Task: estimate the r2SCAN result for a recoiling F atom in AlF3 (α-AlF3 structure, bonded to 2 Al, 176-atom cell at 0 K, kicked about 3° off [10-10], 49° from pointing at a bonded neighbour, on a line that passes 0.3 Å from the F atom 5.0 Å ahead, one trajectory after a recoil of 29.7 eV) (remark: not checked against measurements).
Answer: excess potential energy ΔE_pot over the pristine lattice at the trajectory's highest-energy snapshot 22.30 eV